Calculated properties

With ωB97M(2)//PBE0-D3(BJ), we obtain for the gas-phase reaction S(OMe)2 → SH(OMe) + HCHO (remark: not checked against measurements) an activation enthalpy at 298 K (one step) of 343.6 kJ/mol.
Calculations on the gas-phase protolysis RhCp(CO)2 + HCOOH → Rh(HCOO)(CO)2 + CpH with PW6B95-D3(BJ)//ωB97X-D3(BJ) (remark: the same calculation in ωB97M-V missed its lab check on activation energies; part of the path wasn't followed, so the barrier may be higher) yield an activation enthalpy at 298 K (from separated reactants, singlet path) of 97.7 kJ/mol.
Calculations on the gas-phase reaction NiI2 + NH3 → NiI(NH2) + HI with r²SCAN-D4//PBE0-D3(BJ) (remark: not checked against measurements; the saddle lies below the separated products; the barrier from the reactants' complex may be much higher) yield an activation enthalpy at 298 K (one step, from separated reactants) of 84.4 kJ/mol.
Calculations on the gas-phase reaction CH3N(CH3)CH2CHNCH3 → HN(CH3)2 + CH2CHNCH2 with r²SCAN+rVV10//PBE0-D3(BJ) (remark: the same calculation in ωB97M-V missed its lab check on main-group barriers) yield an activation enthalpy at 298 K (one step) of 275.8 kJ/mol.
With r²SCAN-D4//PBE0-D3(BJ), we obtain for the gas-phase reaction CaEt2 → CaHEt + C2H4 (remark: not checked against measurements; the saddle lies below the separated products) an activation enthalpy at 298 K (one step) of 67.0 kJ/mol.
With ωB97M(2)//PBE0-D3(BJ), we obtain for the gas-phase reaction Sn(OtBu)4 + H2O → Sn(OH)(OtBu)3 + tBuOH (remark: not checked against measurements; the barrier from the reactants' complex may be much higher) an activation enthalpy at 298 K (one step, from separated reactants) of 13.1 kJ/mol.
Calculations on MoF$_6$ + Al(CH$_3$)$_3$ → Mo(CH$_3$)F$_5$ + Al(CH$_3$)$_2$F (gas-phase ligand exchange) with PW6B95-D3(BJ)//ωB97X-D3(BJ) (remark: not checked against measurements) yield an activation enthalpy at 298 K (from separated reactants, singlet path) of -5.4 kJ/mol.
With r²SCAN-D4//PBE0-D3(BJ), we obtain for the gas-phase reaction GeCl3(NHEt) → GeCl3(NH2) + C2H4 (remark: not checked against measurements) an activation enthalpy at 298 K (one step) of 273.4 kJ/mol.
With ωB97M(2)//PBE0-D3(BJ), we obtain for the gas-phase reaction SiMe2Cl2 + HF → SiMeFCl2 + CH4 (remark: not checked against measurements; the barrier from the reactants' complex may be much higher) an activation enthalpy at 298 K (one step, from separated reactants) of 160.3 kJ/mol.
With PBE0-D3(BJ)//ωB97X-D3(BJ), we obtain for the gas-phase reaction Ru(cyclo[CHCHCHCHN])(EtCp) + SiH(NH2)3 → RuH(EtCp) + Si(NH2)3(cyclo[NCHCHCHCH]) (second reactant: a molecular model of a hydride on nitride; surface modeled: silicon nitride) (remark: not checked against measurements; the saddle lies below the separated products; another of the model's groups binds in the highest saddle, which may lie too low) an activation enthalpy at 298 K (from separated reactants, singlet path) of 47.8 kJ/mol.
Calculations on the gas-phase reaction WHBr4 → WBr3 + HBr with r²SCAN-D4//PBE0-D3(BJ) (remark: not checked against measurements; the products need a change of spin) yield an activation enthalpy at 298 K (one step) of 201.1 kJ/mol.
Calculations on the gas-phase reaction MoO2(Me-amd)2 + H2 → MoO2H(Me-amd) + HMe-amd (Me-amd: N,N'-dimethylacetamidinato) with PBE0-D3(BJ) (remark: not checked against measurements) yield an activation enthalpy at 298 K (one step, from separated reactants) of 100.6 kJ/mol and an activation entropy at 298 K and 1 bar (one step, from separated reactants) of -133 J/(mol K).
With PW6B95-D3(BJ)//ωB97X-D3(BJ), we obtain for the gas-phase reaction Al(CH3CH(CH3)O)(CH3)2 + SiH(NH2)3 → AlH(CH3CH(CH3)O)(CH3) + Si(CH3)(NH2)3 (second reactant: a molecular model of a hydride on nitride; surface modeled: silicon nitride) (remark: not checked against measurements; another of the model's groups binds in the highest saddle, which may lie too low) an activation enthalpy at 298 K (from separated reactants, singlet path) of 26.4 kJ/mol.
With r²SCAN-D4//ωB97X-D3(BJ), we obtain for SiHCl$_3$ + AlH$_3$ → SiH$_2$Cl$_2$ + AlH$_2$Cl (gas-phase ligand exchange) (remark: not checked against measurements) an activation enthalpy at 298 K (from separated reactants, singlet path) of -5.2 kJ/mol.
With CCSD(T)//PBE0-D3(BJ), we obtain for the gas-phase reaction Be(OEt)2 → BeH(OEt) + MeCHO (remark: not checked against measurements; the saddle lies below the separated products) an activation enthalpy at 298 K (one step) of 190.0 kJ/mol.
With ωB97M(2)//PBE0-D3(BJ), we obtain for the gas-phase reaction Ni(dmamp)2 + H2O → Ni(OH)(dmamp) + Hdmamp (dmamp: 1-dimethylamino-2-methyl-2-propoxo) (remark: not checked against measurements; the saddle lies below the separated products; far from the other functionals; a ground state's spin is unsure; the products need a change of spin; the barrier from the reactants' complex may be much higher) an activation enthalpy at 298 K (one step, from separated reactants) of 75.0 kJ/mol.